Computed values

Task: estimate the rev-vdW-DF2 result for GeSb2Se2Te2 [R3m].
Answer: unit cell dimension a 4.161 Å, unit cell dimension c 39.89 Å, theoretical density 6.074 g/cm3, ⟨dNN⟩ 2.878 Å and average interlayer spacing 13.30 Å